DFT results

Q: What does PBEsol on HSE06 geometries give for a Ga dangling bond (backed by three N) (charge +1; 1.1 Å into the GaN from the interface at the Ga face (0001) of GaN; nearest its centre are Ga at 0.0 Å, N at 1.9 Å and N at 1.9 Å) in a stack of SiO2 on the polar faces of GaN (remark: atoms' shifts narrowly missed their lab check; one small model of the interface)?
A: The initial-state Ga 2p BE shift due to the defect for the atom with the higher of 2 distinct values 2.9 Å from its center is 0.69 eV, the initial-state Ga 2p XPS shift produced by the defect at a single atomic site 3.0 Å from its center is 0.57 eV, the mean initial-state Ga 2p core-level shift (CLS) in binding energy due to the defect for 5 atoms at 3.2 Å from its centre is 0.48 eV, the initial-state Ga 2p XPS shift produced by the defect at a single atomic site 3.4 Å from its center is 0.43 eV, the initial-state O 1s XPS shift produced by the defect at a single atomic site 3.4 Å from its center is 0.53 eV and the initial-state N 1s XPS shift produced by the defect at a single atomic site 3.6 Å from its center is 0.41 eV.